DFT results

PET-OMat-S (machine-learned potential) run on Mn2N (Pnnm, orthorhombic) finished: energy of formation = -0.38 eV/atom
SevenNet-l3i5 (machine-learned potential) run on K2UO4 (Cmmm) finished: energy of formation = -2.63 eV/atom; vs lab value: K2UO4 (I4/mmm): formation enthalpy -1921.3 kJ/mol (298 K)
DFT (r2SCAN) run on Li4MnVP3O12 (P1) finished: energy of formation = -2.49 eV/atom
SevenNet-0 (machine-learned potential) run on ordered Sn0.25Ge0.75S (R-3m, rhombohedral) finished: energy of formation = -0.20 eV/atom